Calculated properties

Ti2SiAs3 (#115), neutral O at an interstitial site, supercell of 24 atoms by DFT (r2SCAN) -> largest shift of a host atom 0.385 Å
LaYBi(100) surface (#129), thickness t = 6.9 Å by PET-MAD-S 1.6 (machine-learned potential) -> surface energy 1.0 J/m²
HfTiMo2N4 (C2/m), (010) surface, 7.2 Å film by HISS (remark: doubtful: it includes the strain energy of another functional's geometry) -> surface energy 2.5 J/m²
Ta2WTiC4 (#65), neutral Ti vacancy defect, 32-atom cell, μ_i = μ_i(pure element) by SevenNet-0 (machine-learned potential) -> formation energy 4.6 eV
Hf3Zr2C3N2 (#8), P-on-C substitution (site 3 of 3), 1 of 9 replaced by SOGGA -> substitution energy 0.8 eV
PtPd5GeSi2 (Amm2), (010) surface, 5.6 Å film by DFT-PBEsol (remark: doubtful: the k-mesh, or the interpolation on it, may be too coarse) -> work function 4.8 eV
ErOs2Si2 (I4/mmm) by SCAN+rVV10 -> density of states within about 0.2 eV of the Fermi level 0.574 states/eV per atom, spin polarisation near the Fermi level -9.98 %, largest spin moment on one atom 3.097 μB; vs observed: ordered moment = 8.24 μB (for Er)
Ta4AlSi (#124), neutral Si vacancy defect, supercell of 24 atoms by HSE03 -> density of states within about 0.4 eV of the Fermi level 0.508 states/eV per atom
Ag2SnSiTe4 (#42), neutral Te vacancy defect (site 1 of 2), supercell of 32 atoms by PBEsol+D3 -> calculated widest gap near the Fermi level 0.214 eV, calculated gap between filled and empty levels 0.214 eV
Na2AuSn3 (#194), In-on-Na substitution (6-fold site), 1 of 8 replaced by SG4 -> substitution energy 0.7 eV
Ta4Nb4CN3 (P3m1) by r2SCAN+SOC -> density of states within about 0.4 eV of the Fermi level 0.401 states/eV per atom
GaSi2P (#122) by DFT-PBEsol -> bulk modulus 84 GPa
UAu2(10-10) surface (#191), thickness t = 16.6 Å by DFT-PBEsol (remark: not the ground state) -> surface energy 1.7 J/m²
Y2GeSb (#63) by PET-OMAD-S (machine-learned potential) (remark: without LO-TO splitting) -> highest zone-center phonon 201 cm⁻¹
ZrTi3Au4 (#99), neutral O at an interstitial site, 32-atom cell, μ_i = μ_i(pure element) by SevenNet-0 (machine-learned potential) -> formation energy -3.4 eV
WTiO4(110) surface (#26), thickness t = 3.6 Å by r2SCAN+rVV10 (remark: doubtful: it includes the strain energy of another functional's geometry) -> surface energy 0.6 J/m²